{"formula": "Fr2TaOCl5", "sg": "I4mm", "xc": "HISS", "calculated largest spacing between adjacent energy levels near the Fermi level [eV]": 4.863, "calculated E_LUMO − E_HOMO [eV]": 4.863}
{"formula": "rhombohedral ordered Ga0.875Al0.125P0.25As0.75", "sg": "R3m, #160", "xc": "HSE06", "calculated largest spacing between adjacent energy levels near the Fermi level [eV]": 1.702, "calculated E_LUMO − E_HOMO [eV]": 1.702}
{"formula": "tetragonal MnRb2F5", "sg": "P4/mmm, #123", "xc": "WC", "remark": "doubtful", "calculated largest spacing between adjacent energy levels near the Fermi level [eV]": 1.223}
{"formula": "InGa4Al3P8", "sg": "P-4m2", "case": "neutral H interstitial, 32-atom cell", "xc": "SCAN+rVV10", "calculated largest spacing between adjacent energy levels near the Fermi level [eV]": 0.685, "calculated E_LUMO − E_HOMO [eV]": 0.000}